DFT results

compound, space group, system, experimental value, functional, remark, result
TiMo₂S₅Se, No. 156, -, -, r2SCAN+D3(BJ), -, density 4.762 g/cm^3; average nearest-neighbor distance 2.423 Å; a 3.242 Å; lattice parameter c 18.35 Å; average distance from the Ti site to its 6 nearest neighbors 2.408 Å
Cs₂SrGe₂Se₂S₂, No. 12, -, -, PET-MAD-S 1.6+D3(BJ) (machine-learned potential), without LO-TO splitting, top zone-centre optical mode 304 cm⁻¹
ordered Ga₀.₂₅Al₀.₇₅P₀.₂₅As₀.₇₅, No. 38, -1.5% biaxial strain in the (001) plane, -, PET-OMat-S (machine-learned potential), -, average volume per atom 22.5 A^3/atom
BaTaNbO6, Cm, +1.5% uniaxial strain along [001], -, DFT-LDA, -, "computed direct gap Eg,dir 3.586 eV"
TiPdGe, No. 189, "+3.6% biaxial strain in the (0001) plane, other dimensions held", -, rSCAN, -, mean density of states in a window of roughly ±0.2 eV centred on EF 0.418 states/eV per atom
LiHgBiF₆, No. 143, -, -, RPA@r2SCAN, -, enthalpy of formation -2.27 eV atom⁻¹
NbCoSn, F-43m, -, -, HSE, -, minimum optical phonon frequency ω_min at the Γ point (imaginary modes negative) 214.8 cm⁻¹
YAgIn₅, No. 123, -, -, DFT-LDA, -, enthalpy of formation -0.28 eV atom⁻¹
CuPS₃, No. 136, -, -, r2SCAN+D4, -, "minimum optical phonon frequency ω_min at the Γ point (imaginary modes negative) 43.52 cm⁻¹; orientationally averaged electronic relative permittivity εr,∞ 6.671; static refractive index n(0) averaged over directions 2.583"
PbZnSn2Se4, Pmmm, -, -, MACE-MPA-0 (machine-learned potential), -, enthalpy of formation -0.43 eV atom⁻¹
Mg₂TiGa, No. 123, -, -, MACE-MPA-0 (machine-learned potential), without LO-TO splitting, top zone-centre optical mode 300 cm⁻¹
Cr3Si-type Nb₃Rh, -, +1% uniaxial strain along [110], "unstrained Nb3Rh (A15, Pm-3n): band gap = 0 eV (a metal, no gap)", GGA-PBEsol, -, computed VBM–CBM gap 0.00 eV
Fe₅NiGa₂, No. 139, "-3% biaxial strain in the (100) plane, other dimensions held", -, r²SCAN, -, net magnetic moment μ 1.54 Bohr magnetons per atom
ordered InP₀.₇₅Sb₀.₂₅, No. 160, -, -, LC-ωPBE, -, computed VBM–CBM gap 4.10 eV
Zr₂Cd, No. 139, -, -, HSE, -, computed VBM–CBM gap 0.00 eV
NbAlC, No. 129, -, -, r²SCAN, -, c-axis resistivity–mean free path product 14.36 10⁻¹⁶ Ω m²
ScNbV₂P₂, No. 107, -, -, OFR2, -, mean density of states in a window of roughly ±0.2 eV centred on EF 0.575 states/eV per atom
LaHfNi₂Ge₂, No. 164, -, -, HSEsol+SOC, -, computed VBM–CBM gap 0.00 eV
L12 TiIr₃, No. 221, -, -, vdW-DF-C09, -, computed VBM–CBM gap 0.00 eV
Ti₄NbCo₅, No. 123, -, -, GGA-PBEsol, -, enthalpy of formation -0.36 eV atom⁻¹
ordered Cd₀.₂₅Hg₀.₇₅Se₀.₅S₀.₂₅Te₀.₂₅, No. 8, -, -, rev-vdW-DF2, -, average volume per atom 30.9 A^3/atom
Y₂RuNi₃, No. 166, -, -, vdW-DF-C09, -, mean density of states in a window of roughly ±0.2 eV centred on EF 0.853 states/eV per atom
VPt3, Pm-3m, -3% uniaxial strain along [001], "unstrained VPt3 (phase not stated): ordered moment = 1 μB (for V, 1.7 K, atomically ordered)", HSE, -, mean density of states in a window of roughly ±0.2 eV centred on EF 0.440 states/eV per atom; degree of spin polarisation around EF 55.88 %; maximum atom-resolved spin moment 1.924 Bohr magnetons; E_strain 10.22 meV/atom; tension-positive uniaxial stress -7.160 GPa
AlBN₂, No. 160, at 4.5 GPa, -, PET-OMat-S (machine-learned potential), -, average volume per atom 8.2 A^3/atom